Simulation summary

rhombohedral ordered Ga0.6Al0.4Sb [R3m, No. 160]
functional: r2SCAN
atomic volume: 29.1 Å3/atom

Hf2NiSn3 [R-3m]
functional: HSE06
lowest optical-branch frequency at the BZ center (negative for an imaginary mode): -52.50 cm^-1

cubic ordered LiMg0.5Zn0.5 [Fm-3m, No. 225]
functional: LDA
atomic volume: 15.3 Å3/atom

monoclinic GeSi3Ti3W [Pm, No. 6]
functional: PET-OMat-S (machine-learned potential)
lowest optical-branch frequency at the BZ center (negative for an imaginary mode): 109.5 cm^-1